Computed values

URuS3 (Pnma) was studied in HSE06, where its theoretical smallest direct gap equals 1.61 eV.
Within HSE06, γ-CaP2O6 (Cc) is found to have a theoretical smallest direct gap of 7.78 eV and a theoretical band-gap energy (incl. SOC) of 7.66 eV.
NaSCN (Pnma) was studied in HSE06, where its theoretical smallest direct gap equals 5.44 eV and its theoretical band-gap energy (incl. SOC) equals 5.34 eV.
Within HSE06, fairfieldite (Ca2Mn(PO4)2·2H2O) is found to have a theoretical smallest direct gap of 5.84 eV.
Ba3EuBr4F4 (P4mm) was studied in HSE06, where its theoretical smallest direct gap equals 3.32 eV.
Co4TeO8 (P-1) was studied in HSE06, where its theoretical smallest direct gap equals 2.37 eV and its theoretical band-gap energy (incl. SOC) equals 2.25 eV.
Within HSE06, (NH4)2Ni(H2P2O7)2·2H2O (P-1) is found to have a theoretical smallest direct gap of 6.21 eV.
NaLiAl4Si2O10(OH)2 (C2) was studied in r2SCAN, where its theoretical smallest direct gap equals 6.15 eV.